Calculated properties

Ir3Ni4 (No. 139) / r2SCAN / heat of formation: 0.06 eV/atom
CoGa6Sn2 (Amm2), no spin / r2SCAN / heat of formation: 0.04 eV/atom